First-principles data

Neutral v(C) in VTi2CN2 (I4mm, tetragonal) (cell size N_atoms = 30) was studied in vdW-DF-cx, where its density of states within about 0.4 eV of the Fermi energy equals 0.470 states/eV per atom.
Within DFT (r2SCAN), Al9CuAgTi (P4mm, tetragonal) is found to have a density of states within about 0.4 eV of the Fermi energy of 0.405 states/eV per atom.
Pb(Ti) in TiZr4Hf2Sc (P4/mmm, tetragonal) (sublattice concentration 1/4) was studied in DFT (r2SCAN), where its density of states within about 0.4 eV of the Fermi energy equals 1.343 states/eV per atom.
Al substituting for Zn in La2PdZn (P21/m) (1 in 8) was studied in DFT (PBEsol), where its density of states within about 0.4 eV of the Fermi energy equals 0.994 states/eV per atom.
A neutral Nb vacancy (site 2 of 2) in Nb6O (C2/m) (28-atom cell) was studied in DFT (PBEsol), where its density of states within about 0.4 eV of the Fermi energy equals 0.772 states/eV per atom.
Within hybrid DFT (HSE06), neutral V(Ge) (6-fold site) in HfNi6Ge4 (P-6m2, hexagonal) (cell size N_atoms = 33) is found to have a density of states within about 0.4 eV of the Fermi energy of 0.382 states/eV per atom.
SnPd2BaSb (P4/nmm, tetragonal) was studied in r2SCAN+SOC, where its density of states within about 0.4 eV of the Fermi energy equals 0.508 states/eV per atom.
Within DFT (LDA), Bi3Ca5 (P63/mcm, hexagonal) is found to have a density of states within about 0.4 eV of the Fermi energy of 0.321 states/eV per atom.